{"formula": "V_O + F near the interface of a-SiO2 on a-InGaZnO4 (model 2)", "case": "in the amorphous InGaZnO4, 0.5 Å away from interface 1", "xc": "HSE06", "remark": "one site in one model", "net spin moment, q = +1 [Bohr magnetons]": 0.00, "shortest interatomic distance from the F atom to a bonded neighbour, Si, charge state +1 [angstrom]": 1.615, "IAO partial charge on F (charge state +1) [e]": -0.54}
{"formula": "an adatom of Au on free-standing monolayer 1T-HfSe2", "xc": "HSE06", "remark": "such sites, shapes and spins missed their lab check", "net magnetic moment from spin at q = +1 [Bohr magnetons]": 0.0, "nearest-neighbour Au–Se distance in charge state +1 [angstrom]": 2.38, "Δz of Au above the outermost atomic plane (q = +1) [angstrom]": 0.62, "Bader charge on Au (q = +1) [e]": -0.10, "net magnetic moment from spin at q = 0 [Bohr magnetons]": 1, "nearest-neighbour Au–Se distance in charge state 0 [angstrom]": 2.51}
{"formula": "an N vacancy near the interface of SiO2 on Si3N4", "case": "1.1 Å into the amorphous SiO2 from interface 1, at a site bonded to 3 Si", "xc": "HSE06", "remark": "one site in one model", "net spin moment, q = 0 [Bohr magnetons]": 1, "shortest Si···Si separation across the vacancy, charge state 0 [angstrom]": 2.36, "Hirshfeld spin moment of the Si atom carrying the most spin, charge state 0 [Bohr magnetons]": 0.54}
{"formula": "near-interfacial V_O defect containing 2 added F atoms, a-Al2O3 on a-InGaZnO4", "case": "in the amorphous InGaZnO4, 0.7 Å away from interface 2", "xc": "HSE06", "remark": "one site in one model", "net spin moment, q = +1 [Bohr magnetons]": 1, "Hirshfeld spin moment of the O atom carrying the most spin, charge state +1 [Bohr magnetons]": 0.51}
{"formula": "a vacancy of Mo beside an adatom of H in free-standing monolayer 2H-MoTe2", "xc": "HSE06", "remark": "the same atoms are lower as another defect; such sites, shapes and spins missed their lab check", "net magnetic moment from spin at q = +2 [Bohr magnetons]": 1, "nearest-neighbour H–Te distance in charge state +2 [angstrom]": 1.68, "Δz of H above the outermost atomic plane (q = +2) [angstrom]": 1.33, "Bader charge on H (q = +2) [e]": -0.21, "nearest-neighbour H–Te distance in charge state +1 [angstrom]": 1.69, "Δz of H above the outermost atomic plane (q = +1) [angstrom]": 1.28}
{"formula": "SiO2 on Si(001) under 1.5% biaxial compression", "case": "Si dangling bond (backed by three Si, a model of the Pb1 centre) near the interface, 1.0 Å into the Si from interface 1", "xc": "HSE06", "remark": "one site in one model", "net spin moment, q = 0 [Bohr magnetons]": 1, "shortest bond distance from the Si atom, to a neighboring Si, charge state 0 [angstrom]": 2.299, "IAO partial charge on Si (charge state 0) [e]": -0.11, "Hirshfeld spin moment of the Si atom carrying the most spin, charge state 0 [Bohr magnetons]": 0.56}
{"formula": "substitutional point defect Ti_N in an unsupported h-BN monolayer", "xc": "HSE06", "remark": "the same atoms are lower as another defect; the spin is unsure; such sites, shapes and spins missed their lab check", "net magnetic moment from spin at q = +1 [Bohr magnetons]": 2}
{"formula": "near-interfacial V_O defect with one N atom added, a-HfO2 on a-In2O3", "case": "in the amorphous HfO2, 1.0 Å away from interface 1", "xc": "HSE06", "remark": "one site in one model", "net spin moment, q = -1 [Bohr magnetons]": 0.00, "shortest interatomic distance from the N atom to a bonded neighbour, In, charge state -1 [angstrom]": 2.124, "IAO partial charge on N (charge state -1) [e]": -0.96}
{"formula": "N_Se in a puckered SnSe single layer without substrate", "xc": "HSE06", "remark": "such sites, shapes and spins missed their lab check", "net magnetic moment from spin at q = +1 [Bohr magnetons]": 0.0, "nearest-neighbour N–Sn distance in charge state +1 [angstrom]": 2.16, "Bader charge on N (q = +1) [e]": -1.62, "net magnetic moment from spin at q = 0 [Bohr magnetons]": 1, "nearest-neighbour N–Sn distance in charge state 0 [angstrom]": 2.05, "Bader charge on N (q = 0) [e]": -1.55}
{"formula": "Ge vacancy near the pseudomorphic Si0.75Ge0.25/Si(001) interface", "case": "4.9 Å into Si0.75Ge0.25 from interface no. 1, site having 1 Ge and 3 Si atoms as bonding partners", "xc": "HSE06", "remark": "one site in one model", "net spin moment, q = +1 [Bohr magnetons]": 1, "shortest Si-Ge distance across the vacancy in charge state +1 [angstrom]": 3.05, "Hirshfeld spin moment of the Si atom carrying the most spin, charge state +1 [Bohr magnetons]": 0.41}
{"formula": "an O vacancy near the interface of amorphous HfO2 on amorphous InGaZnO4", "case": "4.3 Å into the amorphous HfO2 from interface 1, at a site bonded to 3 Hf", "xc": "HSE06", "remark": "one site in one model", "net spin moment, q = +2 [Bohr magnetons]": 0.00, "shortest Hf···Hf separation across the vacancy, charge state +2 [angstrom]": 3.59}
{"formula": "near-interface H interstitial at Al2O3 on Al0.25Ga0.75N(0001)", "case": "5.0 Å into the Al0.25Ga0.75N from interface 2, the N face, (000-1), of Al0.25Ga0.75N against Al2O3, bonded to 1 Ga + 1 N at charge +1, bonded to 1 Al + 2 Ga at charge -1", "xc": "HSE06", "remark": "one site in one model", "net spin moment, q = -1 [Bohr magnetons]": 0.00, "shortest interatomic distance from the H atom to a bonded neighbour, Al, charge state -1 [angstrom]": 1.733, "IAO partial charge on H (charge state -1) [e]": -0.27}
{"formula": "In-substitutional P in freestanding ML InSe", "xc": "HSE06", "remark": "such sites, shapes and spins missed their lab check", "net magnetic moment from spin at q = +2 [Bohr magnetons]": 0.0, "nearest-neighbour P–Se distance in charge state +2 [angstrom]": 2.27, "Bader charge on P (q = +2) [e]": 0.21, "net magnetic moment from spin at q = +1 [Bohr magnetons]": 1, "nearest-neighbour P–Se distance in charge state +1 [angstrom]": 2.28, "Bader charge on P (q = +1) [e]": 0.08}
{"formula": "Ga dangling bond (backed by three N) with added O near the interface of SiO2 on the polar faces of GaN", "case": "depth 0.6 Å in the GaN, Ga-polar (0001) face against SiO2, interface 1", "xc": "HSE06", "remark": "one site in one model; the passivant also bonds to other atoms", "net spin moment, q = -1 [Bohr magnetons]": 0.00, "shortest interatomic distance from the O atom to a bonded neighbour, Ga, charge state -1 [angstrom]": 1.947, "IAO partial charge on O (charge state -1) [e]": -0.76}
{"formula": "nitrogen vacancy near the Si3N4/Si(111) interface", "case": "distance to interface 2 = 5.1 Å, in a-Si3N4, Si coordination number 3", "xc": "HSE06", "remark": "one site in one model", "net spin moment, q = 0 [Bohr magnetons]": 1, "shortest Si···Si separation across the vacancy, charge state 0 [angstrom]": 2.54, "Hirshfeld spin moment of the Si atom carrying the most spin, charge state 0 [Bohr magnetons]": 0.40}
{"formula": "an O vacancy with added 2 H near the interface of amorphous Al2O3 on amorphous InGaZn4O7", "case": "0.1 Å into the amorphous Al2O3 from interface 1", "xc": "HSE06", "remark": "one site in one model; the passivant doesn't stay bonded at the defect", "net spin moment, q = +4 [Bohr magnetons]": 0.00}
{"formula": "one N2 molecule on free-standing monolayer 1H-MoS2 with one S vacancy in the upper face", "case": "chemisorbed", "xc": "HSE06-D3(BJ) on r2SCAN+rVV10 geometries", "remark": "one such state, which may not be the lowest", "total magnetic moment μ_tot (spin contribution) [Bohr magnetons]": 2, "theoretical Γ-point band gap (80-atom sheet supercell) [eV]": 1.97}
{"formula": "O_S in a puckered SnS single layer without substrate", "xc": "HSE06", "remark": "such sites, shapes and spins missed their lab check", "net magnetic moment from spin at q = 0 [Bohr magnetons]": 0.0, "nearest-neighbour O–Sn distance in charge state 0 [angstrom]": 2.10, "Bader charge on O (q = 0) [e]": -1.34, "net magnetic moment from spin at q = -1 [Bohr magnetons]": 1, "nearest-neighbour O–Sn distance in charge state -1 [angstrom]": 2.08, "Bader charge on O (q = -1) [e]": -1.35}
{"formula": "an O vacancy with added F near the interface of SiO2 on Si0.75Ge0.25(001) strained to Si", "case": "1.8 Å into the amorphous SiO2 from interface 1", "xc": "HSE06", "remark": "one site in one model", "net spin moment, q = 0 [Bohr magnetons]": 1, "shortest interatomic distance from the F atom to a bonded neighbour, Si, charge state 0 [angstrom]": 1.578, "IAO partial charge on F (charge state 0) [e]": -0.54, "Hirshfeld spin moment of the Si atom carrying the most spin, charge state 0 [Bohr magnetons]": 0.56}
{"formula": "O vacancy near the interface of monoclinic-phase HfO2(001) on an amorphous SiO2 layer", "case": "distance to interface 2 = 1.9 Å, in a-SiO2, Si coordination number 2", "xc": "HSE06", "remark": "one site in one model", "net spin moment, q = +2 [Bohr magnetons]": 0.00, "shortest Si···Si separation across the vacancy, charge state +2 [angstrom]": 4.92}
{"formula": "an N dangling bond (backed by two Al and one Ga) with O in place of the N near the interface of SiO2 on the polar faces of Al0.25Ga0.75N", "case": "1.0 Å into the Al0.25Ga0.75N from interface 2, the N face, (000-1), of Al0.25Ga0.75N against SiO2", "xc": "HSE06", "remark": "one site in one model", "net spin moment, q = 0 [Bohr magnetons]": 0.00, "shortest interatomic distance from the O atom to a bonded neighbour, Al, charge state 0 [angstrom]": 1.813, "IAO partial charge on O (charge state 0) [e]": -0.83}
{"formula": "near-interfacial V_O defect with one H atom added, a-HfO2 on a-InGa3Zn2O8", "case": "in the amorphous InGa3Zn2O8, 0.7 Å away from interface 1", "xc": "HSE06", "remark": "one site in one model; the passivant doesn't stay bonded at the defect", "net spin moment, q = +2 [Bohr magnetons]": 1, "shortest interatomic distance from the H atom to a bonded neighbour, O, charge state +2 [angstrom]": 0.961, "IAO partial charge on H (charge state +2) [e]": 0.39, "Hirshfeld spin moment of the Ga atom carrying the most spin, charge state +2 [Bohr magnetons]": 0.30}
{"formula": "S interstitial inside the layer of free-standing monolayer 1T-PtS2", "xc": "HSE06", "remark": "the same atoms are lower as another defect; the spin is unsure; such sites, shapes and spins missed their lab check", "net magnetic moment from spin at q = +2 [Bohr magnetons]": 2}
{"formula": "Y adatom on free-standing monolayer 2H-MoSe2", "xc": "HSE06", "remark": "the same atoms are lower as another defect; the spin is unsure; such sites, shapes and spins missed their lab check", "net magnetic moment from spin at q = 0 [Bohr magnetons]": 3}
{"formula": "an O vacancy near the interface of amorphous Al2O3 on amorphous In3GaZn2O8", "case": "2.1 Å into the amorphous Al2O3 from interface 2, at a site bonded to 2 Al", "xc": "HSE06", "remark": "one site in one model", "net spin moment, q = 0 [Bohr magnetons]": 0.00, "shortest Al···Al separation across the vacancy, charge state 0 [angstrom]": 2.77}
{"formula": "Cl on Se's site beside a vacancy of Se across the layer in free-standing monolayer 2H-WSe2", "xc": "HSE06", "remark": "such sites, shapes and spins missed their lab check", "net magnetic moment from spin at q = +1 [Bohr magnetons]": 0.0, "nearest-neighbour Cl–W distance in charge state +1 [angstrom]": 2.42, "Bader charge on Cl (q = +1) [e]": -0.57, "net magnetic moment from spin at q = 0 [Bohr magnetons]": 1, "nearest-neighbour Cl–W distance in charge state 0 [angstrom]": 2.42, "Bader charge on Cl (q = 0) [e]": -0.59}
{"formula": "interstitial C defect in the near-interface region of a SiO2/4H-SiC(11-20) stack", "case": "interface 1, 2.2 Å inside the a-SiO2, the +2 charge state binding to 1 O and 1 Si, the -2 state to 1 O and 2 Si", "xc": "HSE06", "remark": "one site in one model", "net spin moment, q = -2 [Bohr magnetons]": 0.00, "shortest interatomic distance from the C atom to a bonded neighbour, O, charge state -2 [angstrom]": 1.408, "IAO partial charge on C (charge state -2) [e]": -0.70, "Hirshfeld spin moment of the C atom carrying the most spin, charge state -2 [Bohr magnetons]": 0.10}
{"formula": "an adatom of Au on free-standing monolayer arsenene (buckled honeycomb)", "xc": "HSE06", "remark": "such sites, shapes and spins missed their lab check", "net magnetic moment from spin at q = +1 [Bohr magnetons]": 0.0, "nearest-neighbour Au–As distance in charge state +1 [angstrom]": 2.65, "Δz of Au above the outermost atomic plane (q = +1) [angstrom]": 1.55, "Bader charge on Au (q = +1) [e]": 0.01, "net magnetic moment from spin at q = 0 [Bohr magnetons]": 1, "nearest-neighbour Au–As distance in charge state 0 [angstrom]": 2.71}
{"formula": "near-interface V_O in a HfO2/SiO2/Si(001) heterostructure", "case": "lower Si(001)/a-SiO2 interface (interface 4), 0.9 Å into the a-SiO2, site bonded to 2 Si", "xc": "HSE06", "remark": "one site in one model", "net spin moment, q = +2 [Bohr magnetons]": 0.00, "shortest Si···Si separation across the vacancy, charge state +2 [angstrom]": 4.62}
{"formula": "vanadium incorporated in place of zirconium in a single 1T-ZrS2 layer in vacuum", "xc": "HSE06", "remark": "such sites, shapes and spins missed their lab check", "net magnetic moment from spin at q = +2 [Bohr magnetons]": 1, "nearest-neighbour V–S distance in charge state +2 [angstrom]": 2.17, "Bader charge on V (q = +2) [e]": 1.65, "net magnetic moment from spin at q = +1 [Bohr magnetons]": 2, "nearest-neighbour V–S distance in charge state +1 [angstrom]": 2.31, "Bader charge on V (q = +1) [e]": 1.53}
{"formula": "interstitial H near the interface of Al2O3 on 4H-SiC(0001)", "case": "2.0 Å into the amorphous Al2O3 from interface 1, the Si face, (0001), of 4H-SiC against Al2O3, bonded to 1 O at charge +1, bonded to 2 Al at charge -1", "xc": "HSE06", "remark": "one site in one model", "net spin moment, q = -1 [Bohr magnetons]": 0.00, "shortest interatomic distance from the H atom to a bonded neighbour, Al, charge state -1 [angstrom]": 1.642, "IAO partial charge on H (charge state -1) [e]": -0.27}
{"formula": "Ti adsorbed on free-standing monolayer 1T-ZrSe2", "xc": "HSE06", "remark": "such sites, shapes and spins missed their lab check", "net magnetic moment from spin at q = -1 [Bohr magnetons]": 1, "nearest-neighbour Ti–Se distance in charge state -1 [angstrom]": 2.45, "Δz of Ti above the outermost atomic plane (q = -1) [angstrom]": 0.80, "Bader charge on Ti (q = -1) [e]": 1.17, "nearest-neighbour Ti–Se distance in charge state -2 [angstrom]": 2.43, "Δz of Ti above the outermost atomic plane (q = -2) [angstrom]": 0.77}